compound  space group  case  method  mean atomic volume [A^3/atom]
In2Ga2Al3P7  I-4m2  -2% uniaxial strain along [001]  DFT-PBEsol  21.5
NbMoCo2Si2  Pmn21  -  MACE-MPA-0 (machine-learned potential)  12.9
kappa-Fe3AlC  Pm-3m  -0.75% biaxial strain in the (110) plane  AM05  10.0
Ga2Al4As3Sb3  Cm  -  DFT (LDA)  25.1